An In atom (bonded to 6 O at 2.08 to 2.24 Å) in amorphous In-Ga-Zn oxide (In:Ga:Zn = 2:1:1) (defect-free, quenched sample 1) was studied in r2SCAN with semicore states (remark: such values missed their lab check, which had only other elements; a learned potential made the glass), where its ¹¹⁵In quadrupolar coupling constant C_Q equals 220 MHz.
Within rev-vdW-DF2, Ni(CH₃N(CH₃)CH₂CHN(CH₃)CH₃) on the Ni(111) surface is found to have a net adsorbate charge (Bader partitioning of the electron density) of 0.41 e, an adsorption-induced work function shift Δφ for a surface area of 0.85 nm² per adsorbate of -2.06 eV and a highest harmonic vibrational frequency of the adsorbate of 3044 1/cm.
Within rev-vdW-DF2, Bi on S's site in free-standing monolayer 1T-HfS2 (remark: such values missed their lab check) is found to have an acceptor ionization energy (0/-) of 1.11 eV, an E_CBM - E(0/-) of 0.11 eV and an ε(0/-1) vs. vacuum of -5.41 eV.
the gas-phase reaction WOBr2 → WOBr + Br was studied in CCSD(T)//PBE0-D3(BJ) (remark: not checked against measurements; a ground state's spin is unsure), where its heat of reaction, ΔH, at 298 K equals 384.8 kJ mol⁻¹.
Within HSE06, Bᵢ in monoclinic HfO₂ (P2₁/c, monoclinic) (charge -2, spin 1/2, about C1 symmetry, nucleus: B with 1 O at 1.48 Å and 5 Hf at 2.26 to 2.83 Å, part of the defect and with the most spin) (remark: this charge is never the stable one; in a test radical the isotropic part was over 25% off the all-electron value) is found to have an isotropic hyperfine parameter a for ¹¹B of 22.9 MHz and an axial part b of the boron-11 hyperfine tensor (where A∥ = a + 2b) of 27.4 MHz.
the gas-phase dissociative electron attachment e⁻ + BMe2 → BMe + CH3⁻ was studied in CCSD(T)//ωB97X-D3(BJ) (remark: not checked against measurements), where its thermochemical threshold at 0 K equals 2.99 eV.
H transfer from adsorbed Cp to the Al/Ir-terminated IrAl(110) surface to form cyclo[CCHCHCHCH]* and H* was studied in rev-vdW-DF2, where its TS C···H distance (bond cleavage) equals 1.57 Å, its imaginary frequency of the transition state (magnitude, rigid slab) equals 846 1/cm, its net QTAIM charge on the adsorbate in the transition state equals -0.56 e and its ZPE correction to Ea,fwd equals -0.15 eV.
An ordered monolayer of the carboxylic acid C13H10O2 (R-COOH → RCOO* + ½ H2, R = biphenyl-4-yl) on W(110) (clean surface) (4.04 molecules/nm², 2 per cell) was studied in rev-vdW-DF2 (remark: this kind of calculation missed its lab check; such tilts were far too large), where its average angle between the molecular tails and the surface normal equals 13 degrees.
The removal of one surface atom as TiF4(g) on initially bare rutile TiO2(110), after replacing 1.7 O per nm² by 2 F each (1.15 nm² cell) was studied in HSE06//r2SCAN+rVV10 (remark: not checked against measurements; a rebuilt layer, which a real surface needn't reach; an upper bound; sensitive to the slab's thickness), where its ΔE_removal at the most favorable site found, with any ligands drawn from the surface equals 5.40 eV.
Within LDA, oxygen-deficient La-doped rutile TiO₂ (2 Ti-site La and 1 O vacancy in 8 f.u.) (lowest-energy configuration sampled, (001) thin film at -2% biaxial epitaxial strain, space group P1, axes referred to ideal rutile with a ≤ b) (remark: the same calculation in r2SCAN+rVV10 missed its lab check; the rutile cell is partly reconstructed; r2SCAN+rVV10 missed a lab check of how strain shifts anatase's soft mode; undoped rutile TiO2 comes out much too soft) is found to have a soft-mode frequency ωs in the a direction of 172 1/cm, a soft phonon frequency for polarization along b of 225 1/cm, a soft-mode frequency ωs in the c direction of 134 1/cm, a fractional soft-mode contribution to ε_ion along a of 0.10, a Δε_soft/ε_ion along b of 0.20 and a soft-mode share of the c-axis lattice permittivity of 0.10.
Within rev-vdW-DF2, an antiparallel bilayer of ZrSe2 sliding from AbC AcB to AbC BaC stacking (under a vertical pressure of 4 GPa, sites lettered from the bottom, anions in capitals) (remark: not checked against measurements; sensitive to the choice of valence shells) is found to have a shear domain-wall energy per unit length in the FK model of 1.029 eV/nm, an EDW (tensile wall, FK model) of 1.615 eV/nm and a FK-model width of a tensile domain boundary of 4.08 nm.
the surface reaction SiHBr(ads) → SiBr(ads) + H(ads) on C49-TiSi₂(021) with Si termination (lattice parameters a < c < b) was studied in rev-vdW-DF2 (remark: not checked against measurements), where its reaction energy with each species adsorbed separately equals -0.48 eV.
a single gas-phase pair of neutral Zr and Mo atoms (lowest-energy state found, ratio of the interatomic potential to the unscreened nuclear repulsion) was studied in scalar-relativistic r2SCAN (remark: not checked against measurements), where its screening function φ(0.3 Å) equals 0.126, its screening function φ(0.35 Å) equals 0.0993, its screening function φ(0.4 Å) equals 0.0809, its screening function φ(0.45 Å) equals 0.0641, its screening function φ(0.5 Å) equals 0.0510 and its screening function φ(0.6 Å) equals 0.0341.
the gas-phase reaction Se(NHMe)2 → Se(NHMe) + NHMe was studied in PBE0-D3(BJ), where its reactant Se-N distance to the leaving group equals 1.832 Å, its sum of Wiberg-Mayer bond orders to the leaving ligand equals 0.95, its k_rel (relaxed force constant) of the bond undergoing dissociation equals 270 N/m, its total Bader charge of the departing ligand in the reactant complex equals -0.37 e and its De (frozen fragment geometries) equals 228 kJ mol⁻¹.
Na_{Ga} in monoclinic Ga₂O₃ (most stable geometry for each charge state) was studied in HSE06 (remark: the supercell may bias an open shell's anisotropy; a charge isn't stable at this strain; not checked against measurements), where its strain-induced shift in formation energy under -2% in-plane biaxial strain on (001), q = -1, EF = E_VBM equals 292 meV and its change in defect formation energy at -1% strain under uniaxial stress along [100], charge state -1, Fermi level at the VBM equals 37 meV.
Within HSE06 at r2SCAN's lattice, the Nᵢ-Bi_{Si} associate in diamond cubic Si (Fd3̄m, cubic) (q = +2, point group Cs) is found to have a N–Si separation averaged over 2 neighbours of the defect's nitrogen atom (64-site supercell, single-k-point sampling) of 1.716 Å.
Within HSE06, oxygen vacancy near the a-Al₂O₃/a-InGaZnO₄ interface (6.6 Å into the amorphous InGaZnO4 from interface 2, total charge +2, reaction: H in the O vacancy + H on a nearby anion → the vacancy + H2) (remark: one path at one site in one model; the reactants have a lower arrangement; not checked against measurements) is found to have a forward activation energy of 0.36 eV and an energy of reaction (final minus initial state) of -0.32 eV.
N on O's site in wurtzite ZnO (P63mc) (charge +2, spin 1/2, about Cs symmetry, nucleus: Zn with 3 O at 1.95 to 1.96 Å and 1 N at 2.13 Å, 2.13 Å from the atom with the most spin, mean of 2 alike) was studied in HSE06 (remark: this charge is never the stable one; the isotropic part lacks core polarization), where its ⁶⁷Zn Fermi contact parameter a equals 23.0 MHz and its axial component (A∥ − A_iso)/2 of the ⁶⁷Zn hyperfine tensor equals 4.58 MHz.
A Ga atom (bonded to 4 O; 2.39 Å from the defect) at interstitial H (charge -1; as a hydroxyl; nearest metals Ga at 2.4 Å, Zn at 2.6 Å, Zn at 2.8 Å, In at 2.9 Å and Ga at 3.0 Å) in amorphous oxide with a metal composition of In:Ga:Zn = 4:2:3 was studied in r2SCAN (remark: not checked against measurements; a learned potential made the glass; metals trap two of the electrons, and in HSE06 such forms are almost never as stable as charge +1; without the cell's charged background, about 0.2 eV higher per unit of positive charge; with the core hole its sign may differ), where its initial-state Ga 1s core-level binding energy shift relative to the Ga average in the defect-free film equals 0.23 eV and its initial-state Ga 1s core-level binding energy shift relative to the same atom in the defect-free structure equals 0.10 eV.
Within HSE06 on r2SCAN geometries, a Ga atom (bonded to 4 O; 3.71 Å from the defect) at interstitial H (charge -1; as a hydroxyl; nearest metals Ga at 2.6 Å, In at 2.7 Å, In at 2.8 Å, In at 2.9 Å and Zn at 2.9 Å) in amorphous oxide with a metal composition of In:Ga:Zn = 1:4:1 (remark: such values missed their lab check; a learned potential made the glass; metals trap two of the electrons, and in HSE06 such forms are almost never as stable as charge +1; includes a lasting rearrangement of the glass) is found to have a ⁷¹Ga quadrupole coupling C_Q (eQV_zz/h) of -18.2 MHz.
Within r2SCAN, a Ga atom (bonded to 5 O; 3.10 Å from the defect) at interstitial H (charge +1; as a hydroxyl; nearest metals Zn at 2.3 Å, Zn at 2.3 Å, Zn at 2.5 Å, In at 2.6 Å and Ga at 2.9 Å) in InGaZnO₄ in the amorphous state (remark: such values missed their lab check; a learned potential made the glass; the sign means little, as η is near 1) is found to have a ⁷¹Ga quadrupole coupling C_Q (eQV_zz/h) of -10.8 MHz and an EFG tensor asymmetry of 0.92.
Within ωB97M-V//PBE0-D3(BJ), the gas-phase reaction BiCl2(NMe2) → BiCl2 + NMe2 (remark: not checked against measurements) is found to have a DH_298 (bond dissociation enthalpy) of 181.6 kJ mol⁻¹, a ΔGr at 298 K and 1 bar of 128 kJ mol⁻¹, a ΔGr at 500 K and 1 bar of 91 kJ mol⁻¹ and a ΔGr at 700 K and 1 bar of 55 kJ mol⁻¹.
Within rev-vdW-DF2, atomic oxygen on the (111) surface of rhodium precovered with 1.9 ethylcyclopentadienyl groups per square nanometer (1.57 nm² surface supercell) is found to have a net adsorbate charge (Bader partitioning of the electron density) of -0.79 e, an adsorption-induced work function shift Δφ of 0.08 eV and a highest harmonic vibrational frequency of the adsorbate of 481 1/cm.
Within optB88-vdW//rev-vdW-DF2, the reaction Ni(cyclo[CCHCHCHCH])(Cp)* → Ni(Cp)* + cyclo[CCHCHCHCH]* on Ni/Si-terminated NiSi(111) (remark: the same calculation in rev-vdW-DF2 missed its lab check; the saddle has no imaginary mode on a rigid slab) is found to have an ETS − EIS, with the adsorbed reactant as initial state of 0.02 eV.